DFT results

At the HISS level, O-vacancy defect near the interface of an amorphous Y2O3 film on amorphous SiO2 (at a depth of 1.3 Å in amorphous SiO2 from interface 1, with 2 Si and 1 Y nearest neighbors) (remark: one site in one model; includes a wider rearrangement of the stack; not converged with the cell's size; the same calculation in HSE06 missed its lab check) shows a trap energy E_T − E_V for the +2/0 transition, with respect to the a-Y2O3 valence band of 2.83 eV.